When parkerite-type Rh3Bi2S2 (r2SCAN-relaxed structure, c < b < a) is calculated with GGA-PBEsol, the average Fermi velocity is 4.12 ×10⁵ m/s.